compound  space group  system  theory  remark  result
Zr2Ta2C3  C2/m  +1.5% shear strain between [001] and [010]  PET-OMat-S (machine-learned potential)  -  energy relative to the unstrained cell 1.405 meV/atom; shear stress 2.161 GPa
kawazulite (Bi2Te2Se)  -  ε_[1-100] = -0.75%, uniaxial  LDA  -  energy relative to the unstrained cell 0.321 meV/atom; uniaxial stress, positive in tension -0.437 GPa
CuAu5In2  #25  -1% (010) biaxial strain  r²SCAN  -  energy relative to the unstrained cell 0.873 meV/atom; mean in-plane stress, positive in tension -0.691 GPa
Bi3SbS3  #11  +2% equibiaxial strain in (100), other strain components zero  GGA-PBEsol  -  energy relative to the unstrained cell 5.845 meV/atom; mean in-plane stress, positive in tension 1.561 GPa
Cd2Ga2O5  #160  under +3.6% shear between [0001] and [11-20]  PET-OMat-S (machine-learned potential)  -  energy relative to the unstrained cell 1.439 meV/atom; shear stress 0.929 GPa
sodium indate  #166  ε_[1-100] = -1.6%, uniaxial  SevenNet-l3i5 (machine-learned potential)  -  energy relative to the unstrained cell 1.734 meV/atom; uniaxial stress, positive in tension -2.683 GPa
MoCo4Al5  #123  +2.4% (001) biaxial strain  PET-OMat-S (machine-learned potential)  -  energy relative to the unstrained cell 9.293 meV/atom; mean in-plane stress, positive in tension 5.171 GPa
Sr2CdGeN  #11  -3% equibiaxial strain in (001), other strain components zero  HSE06  doubtful  energy relative to the unstrained cell 17.86 meV/atom
CaOF  #12  +3.6% (001) biaxial strain  PBEsol+D3(BJ)-ATM  -  energy relative to the unstrained cell 13.92 meV/atom; mean in-plane stress, positive in tension 4.689 GPa
Ti4SnS10  #12  +2.4% (001) biaxial strain  PET-MAD-S 1.6+D3(BJ) (machine-learned potential)  -  energy relative to the unstrained cell 6.566 meV/atom; mean in-plane stress, positive in tension 2.011 GPa
CoNiSi4  #59  +1.5% (100) biaxial strain  MACE-MPA-0 (machine-learned potential)  -  energy relative to the unstrained cell 5.261 meV/atom; mean in-plane stress, positive in tension 4.100 GPa
Si5Ge6C  P3m1  -1.5% uniaxial strain along [0001]  GFN1-xTB (tight binding)  -  energy relative to the unstrained cell 1.971 meV/atom; uniaxial stress, positive in tension -1.950 GPa
Cu3Au-type Pt3In  -  ε_[110] = -0.8%, uniaxial  PET-OMAD-S (machine-learned potential)  -  energy relative to the unstrained cell 0.597 meV/atom; uniaxial stress, positive in tension -1.517 GPa
La3TiAl2O9  #164  -1.5% (11-20) biaxial strain  MACE-MPA-0 (machine-learned potential)  -  energy relative to the unstrained cell 6.269 meV/atom; mean in-plane stress, positive in tension -5.918 GPa
ZrAl3-type Pd3In  #139  -1.5% equibiaxial strain in (110), other strain components zero  PET-OMAD-S (machine-learned potential)  -  energy relative to the unstrained cell 8.227 meV/atom; mean in-plane stress, positive in tension -5.842 GPa
LuSe2  Pmmn  +3% uniaxial strain along [100], other dimensions held  PET-OMat-S (machine-learned potential)  doubtful: the cells may differ in a second way, such as a distortion that only some of them made, so their differences needn't come from the stated change  energy relative to the unstrained cell -4.955 meV/atom; uniaxial stress, positive in tension 2.901 GPa